First-principles data

HSE06-D3(BJ)//r2SCAN+rVV10 run on hydroxylated wurtzite ZnO(0001), with 5.6 bridging OH per nm², reaction O-H* + InCl3 → O-InCl2* + HCl (first ligand exchange), 1.08 nm² cell (remark: the polar slab has an unscreened field) finished: calculated E_gap (thin slab, incl. surface states, before reaction) = 2.82 eV, vacuum-referenced highest occupied level of the unreacted slab = -4.97 eV, position of the initial slab's lowest empty electronic state relative to E_vac = -2.15 eV, calculated electronic gap of the thin slab model with its surface states following the reaction and release of any volatile product = 2.87 eV, vacuum-aligned highest occupied eigenvalue of the slab in the final state without any gas-phase product = -6.67 eV, slab ε_LUMO referenced to the vacuum level (after the step, any evolved gas removed) = -3.80 eV
PBEsol ΔSCF on r2SCAN+rVV10 geometries run on bare (110)-oriented surface of rutile-structured TiO2, C atom (in C2H6N; bonded to 3 H and N; one of 2 alike) of reacted Hf(NMe2)4 (split into C6H18HfN3 (on O and Ti) and C2H6N (on Ti)), 0.87 nm⁻² coverage (remark: not checked against measurements; other products may be lower) finished: carbon 1s core-electron binding-energy shift relative to C bonded to 3 H and N in gaseous Hf(NMe2)4, averaged over 8 such atoms = 0.23 eV
ωB97M-V//ωB97X-D3(BJ) run on gas-phase dissociative ionization e⁻ + Ti(OMe)4(OMe2) → Ti(OMe)4 + Me2O⁺ + 2 e⁻ (remark: not checked against measurements) finished: thermochemical threshold at 0 K = 10.12 eV
rev-vdW-DF2 run on hydroxylated α-Al2O3(0001) (15.3 bridging OH/nm²), band of the bend of CH bonded to two C and Ru (mixed with the bend of OH bonded to two Al; the 5th highest in wavenumber of 5 such; 6 modes per cell) at the reacting site after the step O-H* + RuCp2 → O-Ru(C5H5)* + CpH, in-plane cell area of 1.4 nm² (remark: such values missed their lab check in r2SCAN+rVV10; the product may have lower forms) finished: intensity-weighted band centre (harmonic) = 796 cm-1
HSE06 hybrid DFT run on elemental silicon, defect pair of substitutional Bi and substitutional Te, total magnetic moment 0 μB for q = +3 and 1 μB for q = +2 (remark: one charge is never the lowest (negative U); the pair isn't bound at some charges; such values missed their lab check) finished: ΔE_rel at q = +3, initial geometry q = +2 = 0.21 eV, dimensionless Huang–Rhys coupling constant S for the defect relaxing in charge state +3 from its charge +2 geometry = 18, 1D effective phonon energy ħΩ, charge +3, +3/+2 CCD = 12 meV, ΔE_rel at q = +2, initial geometry q = +3 = 0.12 eV, dimensionless Huang–Rhys coupling constant S for the defect relaxing in charge state +2 from its charge +3 geometry = 14, 1D effective phonon energy ħΩ, charge +2, +3/+2 CCD = 9 meV
ωB97M-V//ωB97X-D3(BJ) run on gas-phase oxidative addition Cu(hfac) + CH3CH2I → Cu(C2H5)(hfac)I, hfac: hexafluoroacetylacetonate (remark: this method missed its lab check on activation energies; backside and radical paths weren't searched) finished: activation enthalpy at 298 K relative to the separated reactants on the singlet surface = -30.3 kJ/mol
HSE06 on r2SCAN geometries run on a-In–Ga–Zn–O with cation ratio In:Ga:Zn = 4:1:1, O atom (bonded to 4 In at 2.08 to 2.32 Å), pristine, quenched model 6 (remark: such values missed their lab check; a learned potential made the glass) finished: NQCC C_Q for ¹⁷O = 2.36 MHz
r2SCAN+rVV10 run on shorted FeCAP made of (001)-oriented Pca21 Hf0.5Zr0.5O2 and (111)-oriented, titanium-terminated TiN electrodes, 8 cation planes thick, ordered alloy, rock-salt TiN strained to fit the film, abrupt single-domain model, polarization counted from cubic fluorite, with Nb in place of all the outermost cations and 1/2 O added for each outermost cation at its top interface, polarized toward the top interface, at the interface that the polarization points away from (remark: not checked against measurements) finished: areal density of Hf(film)–Ti(electrode) contacts = 13.9 per nm², minimum distance between Hf in the film and Ti in the electrode = 2.94 Å, average Hf(film)–Ti(electrode) bond length = 3.47 Å
transition-state theory with Eckart tunneling on PW6B95-D3(BJ)//ωB97X-D3(BJ) run on gas-phase ligand exchange between SiHF3 and AlH3 to form SiH2F2 and AlH2F (remark: not checked against measurements; overstated, as the saddle lies below the reactants) finished: log10 k at 100 °C (high-pressure limit, k in cm³ molecule⁻¹ s⁻¹) = -12.7, log10 k at 200 °C (high-pressure limit, k in cm³ molecule⁻¹ s⁻¹) = -12.8, log10 k at 300 °C (high-pressure limit, k in cm³ molecule⁻¹ s⁻¹) = -12.9, log10 k at 400 °C (high-pressure limit, k in cm³ molecule⁻¹ s⁻¹) = -12.9
HSE06 ΔSCF on r2SCAN geometries run on monoclinic zirconium oxide (space group #14), defect pair of C substituting for O and Y substituting for Zr, charge +3, on the O site with 3 Zr at 2.05 to 2.16 Å, atom: C with 2 O at 1.30 to 1.33 Å and 2 Zr at 2.45 to 2.62 Å, part of the defect (remark: such values missed their lab check) finished: C 1s core-level shift with respect to the carbon interstitial in the +4 charge state = -3.23 eV
transition-state theory on rev-vdW-DF2//r2SCAN+rVV10 run on otherwise H-covered AlN(0001), reaction Ga(C2H5)3(g) + NH2* → NH(Ga(C2H5)2)* + C2H6(g) (exchange with a surface group; the two bonds swap partners) at a surface Al atom, H on three top atoms in four, a neighbouring Al bears H, 1.00 nm² cell (remark: not checked against measurements; a higher saddle may lie on the way; a lower path may exist; the saddle covers only a later part of the step; the saddle may be that of another motion; the surface rearranged as it relaxed) finished: log10[k(1100 °C)/s⁻¹], starting from an intermediate = 9.2, log10[k(1350 °C)/s⁻¹], starting from an intermediate = 9.9, log10[k(1600 °C)/s⁻¹], starting from an intermediate = 10.4
binary-encounter-Bethe (BEB) theory on G0W0 levels//ωB97X-D3(BJ) run on gaseous CF2BrI, name: bromodifluoroiodomethane (remark: this method missed its lab check) finished: maximum total electron ionization cross section σ_max = 12.6 Å²
HISS run on near-interface N vacancy in Si3N4/GaN(1-100), 1.6 Å into the GaN from interface 2, at a site bonded to 4 Ga, Fermi level at the VBM of GaN, against N2 molecules (remark: one site in one model; a charge may be bound only by the small cell; not checked against measurements) finished: formation energy, charge state -3 = 16.52 eV
ωB97M-V/SMD//B3LYP-D4 with no outer waters run on [ScF2(OH)(H2O)3] species in an aqueous medium, distorted octahedral, S = 0 finished: net atomic charge of scandium from intrinsic atomic orbitals = 1.41 e, mean IAO partial charge on the F ligands = -0.64 e, average intrinsic atomic orbital (IAO) charge per coordinated water molecule = 0.15 e, OH ligand charge (IAO) = -0.57 e, net atomic charge of the most positive H from IAO population analysis = 0.435 e
rev-vdW-DF2 run on HCO on Ir(100) (remark: this method missed its lab check) finished: formation energy referenced to gas-phase CH4, H2O and H2 = 0.74 eV
ωB97M-V//ωB97X-D3(BJ) run on gas-phase ligand exchange between GeH3Cl and SiH4 to form GeH4 and SiH3Cl (remark: not checked against measurements) finished: activation enthalpy at 298 K relative to the separated reactants on the singlet surface = 181.6 kJ/mol